Computed values

formula & symmetry & functional & volume [Å³/atom] \\
\hline
ordered Sn$_{0.5}$Ge$_{0.5}$Se & C2 & PET-OMAD-S (machine-learned potential) & 24.2 \\